DFT results

According to phonons at Γ and the response to a field (r2SCAN+rVV10), tetragonal TlSe (temperature: 300, carriers: electrons, doping: 19) has an effective polar phonon energy of 12 meV.

According to r²SCAN, spinel Cd2SiO4 (temperature: 300, carriers: electrons, doping: 19) has an effective polar phonon energy of 56 meV and a longitudinal modulus used as AMSET input of 251 GPa.